compound	system	theory	remark	result
Co_i in amorphous In2O3	mean of per-cell minimum-energy sites	r²SCAN+rVV10 on r²SCAN geometries	not checked against measurements; a learned potential made the glass; charge or spin leaves the guest in some cells; a charge between them is left out, as it didn't stay on the guest; inside a band	transition level above valence band (+3/-1) 1.40 eV
c-indium oxide	Y(In) center, at the In site with 6 O neighbors (average distance 2.19 Å), spin moment 1 μB in the +1 charge state and 0 μB in the 0 charge state	HISS	the host itself traps this carrier about as well; this method missed its lab check	transition level above valence band (+1/0) 0.56 eV; transition level below conduction band (+1/0) 2.98 eV